DFT-LDA run on tetragonal NaFeAs [P4/nmm] (remark: doubtful) finished: density of states within about 0.4 eV of the Fermi level = 0.621 states/eV per atom
DFT (PBE) run on rhombohedral Na3Au3Sb2 [R-3m] finished: density of states within about 0.4 eV of the Fermi level = 0.104 states/eV per atom